{"compound": "pristine iridium (111) substrate", "system": "surface Ir atom (bonded to 9 Ir, and to Si of the adsorbate; 0.1 Å above the adsorbate-free surface's top heavy atom; one of 2 alike) beside reacted SiH2I2 (split into SiH (on Ir), H (on Ir) and 2 × I (on Ir)), 0.98 nm⁻² coverage", "method": "r2SCAN+rVV10", "remark": "other products may be lower", "shortest bond length Ir-Ir [Å]": 2.63, "longest bond length Ir-Ir [Å]": 2.82, "bond length Ir-Si (to the adsorbate) [Å]": 2.30}